Calculated properties

- TiP on 3C-SiC(001): r2SCAN with HSE06 band edges (remark: this method failed its lab check) n-type barrier height 0.32 eV, p-type barrier height 1.90 eV